Calculations on F on O's site next to interstitial H in α-Al2O3 (space group R-3c) (net spin 1 μB at charge +1 and 0 μB at charge 0) with DD-r2SCAN (remark: one charge is never the lowest (negative U); one vibration describes it poorly; such barriers missed their lab check, and real ones can be far lower) yield a classical barrier for electron capture at charge state +1 (configuration-coordinate diagram) of 1.18 eV, an electron capture barrier from Marcus theory (initial charge state +1) of 0.32 eV, a classical hole capture barrier at charge 0 from the configuration coordinate diagram of 0.74 eV and a non-radiative hole-capture barrier by Marcus theory, starting from charge state 0 of 0.34 eV.